Calculated properties

crystal & case & method & remark & shortest adsorbate-to-substrate C–Mo bond distance [Å] & shortest adsorbate-to-substrate O–Mo bond distance [Å] & d_C–H of the adsorbed species [Å] & d_C–O of the adsorbed species [Å] \\
\hline
HCO on F-precovered Mo(110) (10.7 F/nm²) & 1.12 nm² of surface per periodic cell & rev-vdW-DF2 & the layer rearranges into a higher form than its reference, and a lower one may exist; the layer has a lower arrangement that the search missed & 2.19 & 2.10 & 1.10 & 1.42 \\